First-principles data

| crystal | system | method | remark | result |
|---|---|---|---|---|
| polar orthorhombic (Pca21) Hf₀.₂₅Zr₀.₇₅O₂ with Mg on 6.25% of the cation sites and compensating vacancies on 3.12% of the O sites | stress-free, one quasi-random Zr23Hf7Mg2O62 cell | LDA | not checked against measurements | lattice constant a 5.172 Å; lattice parameter b 5.012 Å; unit-cell parameter c 5.040 Å |
| ZnO in the flat-layer P6_3/mmc-type hexagonal structure (planarity imposed), cation sites 4.17% occupied by Ti and 4.17% vacant for charge neutrality | stress-free, one quasi-random Zn44Ti2O48 cell | LDA | not checked against measurements | lattice constant a 3.370 Å; unit-cell parameter c 4.417 Å |
| AlN in the flat-layer P6_3/mmc-type hexagonal structure (planarity imposed), cation sites 6.25% occupied by Si and 2.08% vacant for charge neutrality | clamped to the wurtzite phase's (0001) plane at +3% biaxial strain, one quasi-random Al44Si3N48 cell | r²SCAN+rVV10 | not checked against measurements | lattice constant a 3.188 Å; unit-cell parameter c 4.255 Å |
| ZnO in the flat-layer P6_3/mmc-type hexagonal structure (planarity imposed), cation sites 8.33% occupied by La and 4.17% vacant for charge neutrality | stress-free, one quasi-random Zn42La4O48 cell | LDA | not checked against measurements | lattice constant a 3.402 Å; unit-cell parameter c 4.538 Å |
| periodic (111) heterostructure of alternating SrZrO₃ and BaZrO₃ perovskite layers | 2 and 2 cation planes in turn, stress-free, space group P-1, pseudocubic axes a ≤ b ≤ c | r²SCAN+rVV10 | not checked against measurements | a 4.135 Å; b 4.156 Å; c-axis length 4.157 Å; Vf.u. 71.44 Å3; average M–X–M angle between connected octahedra 163.9 deg; largest cell-angle deviation Δθ_max from 90° 0.2 deg |
| Mg-doped AlN in the planar-constrained layered hexagonal phase (12.5% cation substitution, compensating vacancies at 4.17% of N sites) | stress-free, one quasi-random Al42Mg6N46 cell | PBEsol | not checked against measurements | lattice constant a 3.343 Å; unit-cell parameter c 4.162 Å |
| zinc blende polymorph of Zn₀.₆₇Mg₀.₃₃O with an anion-site Se fraction of 4.17% | stress-free, one quasi-random Zn32Mg16O46Se2 cell | PBEsol | not checked against measurements | lattice constant a 4.595 Å |
| ZrO₂:(V,N) in the polar Pca2₁ phase, 6.25% cation-site V and 3.12% anion-site N | stress-free, one quasi-random Zr30V2O62N2 cell | LDA | not checked against measurements | lattice constant a 5.218 Å; lattice parameter b 4.997 Å; unit-cell parameter c 5.020 Å |
| rocksalt-structured AlN with 25% of its cation sites taken by Mg and 8.33% by W | stress-free, one quasi-random Al32Mg12W4N48 cell | r²SCAN+rVV10 | not checked against measurements | lattice constant a 4.138 Å |
| zinc blende Al0.75Sc0.25N with Zn on 8.33% of the cation sites and Zr on 8.33% of the cation sites | stress-free, one quasi-random Al28Sc12Zr4Zn4N48 cell | r²SCAN | not checked against measurements | lattice constant a 4.565 Å |
| rock-salt MgO with 4 Ga for Mg and 2 Mg vacancies in 16 formula units | lowest arrangement found, stress-free, space group C2/m, pseudocubic axes a ≤ b ≤ c | r²SCAN+rVV10 | not checked against measurements | a 4.168 Å; b 4.178 Å; c-axis length 4.193 Å; Vf.u. 18.25 Å3; largest cell-angle deviation Δθ_max from 90° 0.1 deg |
| cubic zinc-blende Zn₀.₆₇Mg₀.₃₃O with In substituted on 4.17% of the cation sites and 2.08% of the cation sites left vacant for charge compensation | stress-free, one quasi-random Zn29Mg16In2O48 cell | r²SCAN | not checked against measurements | lattice constant a 4.576 Å |
| polar orthorhombic (Pca21) HfO₂ with Sc on 12.5% of the cation sites and compensating vacancies on 3.12% of the O sites | (001) film at 0% biaxial strain, one quasi-random Hf28Sc4O62 cell | r²SCAN+rVV10 | not checked against measurements | lattice constant a 5.204 Å; lattice parameter b 5.030 Å; unit-cell parameter c 5.055 Å |
| layered hexagonal (held flat) ZnO with Be on 25% of the cation sites | clamped to the wurtzite phase's (0001) plane at +2% biaxial strain, one quasi-random Zn36Be12O48 cell | PBEsol | not checked against measurements | lattice constant a 3.154 Å; unit-cell parameter c 4.831 Å |
| Zn+Hf co-substituted Al₀.₇₅Sc₀.₂₅N in the zinc blende structure (cation site fractions: Zn 2.08%, Hf 2.08%) | stress-free, one quasi-random Al34Sc12HfZnN48 cell | r²SCAN | not checked against measurements | lattice constant a 4.512 Å |
| Na+Y co-substituted ZnO in the zinc blende structure (cation site fractions: Na 4.17%, Y 4.17%) | stress-free, one quasi-random Zn44Na2Y2O48 cell | r²SCAN+rVV10 | not checked against measurements | lattice constant a 4.581 Å |
| AlN in the flat-layer P6_3/mmc-type hexagonal structure (planarity imposed), with Zn on 16.7% and Hf on 16.7% of cation sites | clamped to the wurtzite phase's (0001) plane at 0% biaxial strain, one quasi-random Al32Zn8Hf8N48 cell | r²SCAN+rVV10 | not checked against measurements | lattice constant a 3.214 Å; unit-cell parameter c 4.611 Å |
| rocksalt-structured AlN with 8.33% of its cation sites taken by Be and 8.33% by Sn | stress-free, one quasi-random Al40Be4Sn4N48 cell | r²SCAN+rVV10 | not checked against measurements | lattice constant a 4.086 Å |
| Hf-substituted perovskite BaZrO₃ (4 Hf on Zr sites per 8 formula units) | one quasi-random cell, stress-free, space group P2/m, pseudocubic axes a ≤ b ≤ c | LDA | not checked against measurements; its symmetry isn't settled | a 4.130 Å; b 4.130 Å; c-axis length 4.148 Å; Vf.u. 70.74 Å3; average M–X–M angle between connected octahedra 173.1 deg |
| layered hexagonal Zn₀.₆₇Mg₀.₃₃O with its layers held flat and Se on 8.33% of the anion sites | stress-free, one quasi-random Zn32Mg16O44Se4 cell | PBEsol | not checked against measurements | lattice constant a 3.514 Å; unit-cell parameter c 4.520 Å |
| zinc blende GaN with Sr on 8.33% of the cation sites and Ge on 8.33% of the cation sites | stress-free, one quasi-random Ga40Sr4Ge4N48 cell | LDA | not checked against measurements | lattice constant a 4.532 Å |
| Al₀.₇₅Sc₀.₂₅N in the flat-layer P6_3/mmc-type hexagonal structure (planarity imposed), cation sites 6.25% occupied by Si and 2.08% vacant for charge neutrality | clamped to the wurtzite phase's (0001) plane at +2% biaxial strain, one quasi-random Al32Sc12Si3N48 cell | r²SCAN | not checked against measurements | lattice constant a 3.280 Å; unit-cell parameter c 4.406 Å |
| rutile TiO₂ with 2 Ti replaced by In and 1 oxygen vacancy in a supercell of 24 formula units | lowest arrangement found, stress-free, space group P1, the ideal rutile cell's axes a ≤ b | r²SCAN+rVV10 | not checked against measurements; the rutile cell can't hold a distortion that may lower it | a 4.614 Å; b 4.615 Å; c-axis length 2.992 Å; Vf.u. 31.84 Å3; largest cell-angle deviation Δθ_max from 90° 1.1 deg |
| rock salt Al0.75Sc0.25N with Si on 8.33% of the cation sites and C on 8.33% of the anion sites | stress-free, one quasi-random Al32Sc12Si4C4N44 cell | r²SCAN+rVV10 | not checked against measurements | lattice constant a 4.185 Å |